TASK on r2SCAN geometries predicts that InSb (F-43m) with Ge on 6.25% of the Sb sites (9.0×10²⁰ cm⁻³) (periodic array of neutral dopants, at the undoped r2SCAN+rVV10 lattice, no spin-orbit coupling) (remark: the same calculation in HSE06 missed its lab check) has a calculated band gap change of the undoped host at the same hole concentration in a jellium background of 0.007 eV, an increase in the optical gap ΔE_g,opt (undoped host, equal hole density in jellium) of 0.629 eV, a m*_h,opt of the undoped host at matched carrier density with jellium compensation of 0.390 mₑ and an unscreened ħω_p (undoped host, same hole concentration in jellium) of 1.79 eV.
r2SCAN predicts that AlSb (F-43m) at a substitutional C doping level of 5.4×10²⁰ cm⁻³ (Al-site dopant fraction x = 3.12%) (periodically arranged neutral dopants, cell fixed to the undoped r2SCAN+rVV10 one) (remark: not checked against measurements) has a mean lattice strain Δa/a on cell relaxation of -0.460 %, a relative change in lattice parameter per unit dopant concentration of -8.60 Å³ and a calculated lattice-strain component of ΔE_g upon doping of -0.019 eV.
transition-state theory on RPBE with r2SCAN+rVV10's prefactor predicts that a single Mn adatom on Ru(0001) under 1.5% of biaxial tension (remark: not checked against measurements) has a surface-diffusion hop rate per path, lowest-barrier direction, 25 °C of 2.7e+09 s⁻¹, a surface-diffusion hop rate per path, lowest-barrier direction, 100 °C of 1e+10 s⁻¹ and a surface-diffusion hop rate per path, lowest-barrier direction, 250 °C of 4.9e+10 s⁻¹.
HSE06 ΔSCF predicts that a Si atom (bonded to 3 Si at 2.36 to 2.51 Å; 2.1 Å from the defect's centre; 8.9 Å into the Si from the interface) at a Si vacancy (charge 0; 8.6 Å into the Si from the interface) in a stack of SiO2 on Si(110) (remark: atoms' shifts narrowly missed their lab check; one small model of the interface; the frozen core made Si's shifts 12% too large in test molecules) has a Si 2p chemical shift relative to the same atom in the absence of the defect of 0.11 eV.
PBEsol on r2SCAN+rVV10 geometries gives perovskite BaZrO₃:Mg,W (1 Mg_Zr + 1 W_Zr per 8 f.u.) (most stable configuration found, fully relaxed, C2/m symmetry, pseudocubic a ≤ b ≤ c) (remark: not checked against measurements; its symmetry isn't settled) a mean Born effective charge Z*_aa of O of -2.88 e, a site-averaged b-axis Born effective charge of oxygen of -2.88 e and a ⟨Z*_cc⟩ of O of -2.85 e.
r2SCAN+rVV10 predicts that the band of the Mo-O stretch of O bonded to Hf and Mo (mixed with the wag of NH2 bonded to two Hf; one mode per cell) at the reacting site after the step N-H* + MoO2Cl2 → N-MoO2Cl* + HCl on aminated monoclinic HfO2(001), with 3.8 bridging NH2 and 3.8 bridging OH per nm² (1.1 nm² cell) (remark: the product may have lower forms) has an average bond length for the stretching mode of 1.792 Å, a Cartesian harmonic force constant k coupling the two atoms along their bond of 27.1 eV/Å² and a band composition (share of the assigned motion) of 53 %.
DD-PBE0 on HSE06 geometries predicts that a substitutional chlorine impurity at the carbon site adjacent to a substitutional arsenic impurity at the silicon site in 4H-carborundum (4H polytype, charge +1, spin 1/2, on the hexagonal site of C and the hexagonal site of Si, about Cs symmetry, nucleus: C with 4 Si at 1.88 to 1.89 Å, 4.4 Å from the atom with the most spin) has a ¹³C Fermi contact term a of 22.6 MHz, a dipolar part of the ¹³C hyperfine interaction, (A∥ − A_iso)/2 of 1.36 MHz and a spin density integrated over the atom's Voronoi cell of 0.014 electrons.
DD-RSH-CAM gives an interstitial palladium atom in cristobalite-like germanium(IV) selenide (space group I-42d, tetragonal) a d_NN(Pd–Se) at q = +1 of 2.55 Å and a d_NN(Pd–Se) at q = 0 of 2.37 Å.